| Compound | Space group | System | Functional | Remark | Result |
|---|---|---|---|---|---|
| SbTe | P-3m1 | Mo substituting for Sb (site 1 of 3), 1 in 18 | r²SCAN+D3(BJ) | - | net spin moment of the cell 3 μB; largest spin moment on one atom 2.327 μB |
| tetragonal Mn₂B | #140 | point defect Co_{Mn}, 1 in 16 | DFT (LDA) | doubtful | net spin moment of the cell 0.004 μB |
| CaGeO₃ wollastonite | #2 | point defect Fe_{Ge} (site 3 of 3), 1 in 6 | DFT-PBEsol | - | net spin moment of the cell 4 μB; largest spin moment on one atom 2.781 μB |
| rhombohedral Ga₇P₆As | #160 | point defect Ge_{Ga} (site 6 of 7), 1 in 21 | PBEsol+D3(BJ) | doubtful | net spin moment of the cell 0.000 μB; largest spin moment on one atom 0.000 μB |
| fergusonite LuTaO₄ | #15 | point defect Re_{Lu}, 1 in 4 | optB86b-vdW | - | net spin moment of the cell 2 μB; largest spin moment on one atom 1.661 μB |
| Ba2PrSbO6 | R-3 | neutral Ba-on-Pr antisite, 40-atom cell | PBEsol+SOC | doubtful | net spin moment of the cell 4.823 μB; largest spin moment on one atom 1.549 μB; largest orbital moment on one atom, in size 1.406 μB |
| orthorhombic SiS2 | Ibam | Rh substituting for Si, 25% Rh | DFT (LDA) | - | net spin moment of the cell 1 μB; largest spin moment on one atom 0.359 μB |
| trigonal ordered In₀.₂₅Al₀.₇₅P₀.₂₅As₀.₇₅ | #156 | point defect V_{Al}⁰ (site 1 of 3), 32-atom cell | r²SCAN+D3(BJ)-ATM | doubtful: the moment doesn't fit the electron count, so bands are partly filled on this k-mesh | net spin moment of the cell 1.556 μB; largest spin moment on one atom 0.263 μB |
| triclinic CaTl₂HgF₆ | #1 | point defect V_{Tl}⁰ (6-fold site), 30-atom cell | r²SCAN+rVV10 | - | net spin moment of the cell 1 μB; largest spin moment on one atom 0.359 μB |
| M'-YTaO₄ | - | point defect Sr_{Y}, 1 in 4 | optB88-vdW | doubtful: the moment doesn't fit the electron count, so bands are partly filled on this k-mesh | net spin moment of the cell 0.808 μB; largest spin moment on one atom 0.066 μB |
| geikielite (MgTiO₃) | - | point defect Zn_{Ti}, 1 in 8 | DFT-r2SCAN | - | net spin moment of the cell 1.999 μB; largest spin moment on one atom 0.320 μB |
| KNiRhCl6 | P312 | neutral Cl interstitial, 27-atom cell | DFT-PBEsol | - | net spin moment of the cell 6.998 μB; largest spin moment on one atom 1.420 μB |